Simulation summary

| formula | symmetry | system | method | remark | E_form [eV] |
|---|---|---|---|---|---|
| CdHgZn2Se4 | P-42m | neutral Cd interstitial, 32-atom cell, from the pure elements | r2SCAN | doubtful: it includes the strain energy of another functional's geometry | 1.71 |